First-principles data

We ran r2SCAN meta-GGA on SnPb₇S₂Se₄Te₂ in No. 139 (remark: doubtful: the cell and its end members may not have kept one structure) and found that its mixing energy relative to Sn₄SSe₂Te and Pb₄SSe₂Te in the P4/mmm structure is 8.262 meV atom⁻¹.